Computed values

According to r²SCAN, an O atom (bonded to 3 Ga; 2.65 Å from the defect) at an O vacancy holding one H (charge +1; as H on metal; the missing O was bonded to 4 Ga; nearest metals Ga at 1.8 Å, Ga at 2.1 Å, Ga at 2.2 Å, Ga at 2.3 Å and Ga at 3.4 Å) in Ga2O3 with an amorphous structure (remark: not checked against measurements; a learned potential made the glass; without the cell's charged background, about 0.2 eV higher per unit of positive charge; with the core hole its sign may differ) has an initial-state O 1s binding energy relative to the average for oxygen in the defect-free film of 0.18 eV and an initial-state O 1s core-level binding energy shift relative to the same atom in the defect-free structure of 0.20 eV.
According to BEEF-vdW on rescaled rev-vdW-DF2 geometries, Nb(110) with one Nb atom 4.6 Å below the surface replaced by Sn (remark: the same calculation in rev-vdW-DF2 missed its lab check on pure metals) has an impurity formation energy E_form for Sn in place of Nb, relative to the elemental solids α-Sn and Nb of -0.59 eV.
According to HSE, tetragonal HfCd (P4/nmm) (geometry optimized at the r²SCAN level) has a resistivity–mean free path product for transport along a, constant-λ approximation of 15.4 ×10⁻¹⁶ Ω m², a resistivity–mean free path product for transport along c, constant-λ approximation of 21.2 ×10⁻¹⁶ Ω m² and a resistivity × mean free path (constant MFP, based on direction-averaged conductivity) of 17.0 ×10⁻¹⁶ Ω m².
According to ωB97X-D3(BJ), gaseous InEt⁻ (doublet, anion of: ethylindium) (remark: more diffuse functions might bind the anion more) has a distance between the central In atom and a coordinating C atom of 2.281 Å.